Crystal, Space group, System, Method, Remark, Substitution energy [eV]
AlInCu2O4, "Pmma, no. 51", "silver substituting for copper (Ag_Cu) (site 1 of 2), substitution level 1/8", r2SCAN+SOC, doubtful: it includes the strain energy of another functional's geometry, 0.5